Within HSE06 hybrid DFT, interstitial hydrogen near the interface between Al2O3 and Ge(001) (0.9 Å into the amorphous Al2O3 from interface 1, the upper (001) face of Ge against Al2O3, bonded to 1 O at charge +1, bonded to 1 O at charge -1) (remark: one site in one model; shallow levels aren't counted; includes a wider rearrangement of the stack; the H stays a proton, with its electrons on the stack's own atoms) is found to have a stable charge state at the Ge VBM of 1 e and a charge state of lowest formation energy at the Ge conduction band minimum of -1 e.
a Ge vacancy near the interface of SiO2 on Ge(001) (3.4 Å into the Ge from interface 1, at a site bonded to 4 Ge) was studied in r2SCAN meta-GGA (remark: one site in one model; shallow levels aren't counted), where its stable charge state at the Ge VBM equals -1 e and its charge state of lowest formation energy at the Ge conduction band minimum equals -2 e.
interstitial hydrogen near the interface between GeO2 and Ge(001) (0.3 Å inside a-GeO2 from interface 1, coordinated by 1 O (q = +1) or 1 Ge (q = -1)) was studied in HSE06 hybrid DFT (remark: one site in one model; shallow levels aren't counted; includes a wider rearrangement of the stack), where its stable charge state at the Ge VBM equals 1 e and its charge state of lowest formation energy at the Ge conduction band minimum equals -1 e.